Simulation summary

HSE06 run on Hg5CdS6 in C2 finished: formation energy per atom = -0.31 eV per atom
the Bethe-Salpeter equation for an X-ray absorption spectrum (on r2SCAN's bands) run on ScRuNOF₆ in Aea2 finished: σ_abs at the first O K-edge XAS peak (BSE) = 7.29 Mb
r2SCAN+rVV10 run on Li₂PbSiTe₄(114) slab in I4̄2m finished: specific surface energy = 0.40 J m-2
r²SCAN run on PtS in P6222, (11-20) surface finished: work function = 5.67 eV